DFT results

PET-OMat-S (machine-learned potential) run on chalcopyrite AgInTe2, neutral Te-on-In antisite, 32-atom supercell, referenced to the pure elements finished: E_form = 2.00 eV
vdW-DF2 run on MoP2 (Cmc21), (010) surface, 22.3 Å film finished: work function φ = 4.89 eV
CHGNet 0.3.0 (machine-learned potential) run on monoclinic ZrO2, (0 1 0) surface, 7.9 Å thick finished: surface energy = 1.59 J m-2 [experiment: ZrO2 (monoclinic, P21/c): mean surface energy = 3.4 J/m² (surface enthalpy, anhydrous surface, averaged over facets, calorimetry on nanoparticles)]
DFT (LDA) run on GeSb2STe3 (#160) finished: bulk modulus K = 47 GPa
PET-OMat-S (machine-learned potential) run on In2GaSb3 (#156), Cd atom occupying an In lattice site (site 2 of 2), 1 in every 8 substituted finished: substitution energy E_sub = 0.36 eV
DFT-PBEsol run on ZrSe2 (#14), As atom occupying a Se lattice site (4-fold site), 1 in every 16 substituted finished: calculated occupied-unoccupied gap = 0.000 eV
DFT-PBE run on Ti3SeS2 (#187) finished: unit cell dimension a = 3.317 angstrom, c-axis length = 9.851 angstrom
DFT-PBEsol run on Co6Ni2Si3Ge (#6) finished: heat of formation = -0.48 eV/atom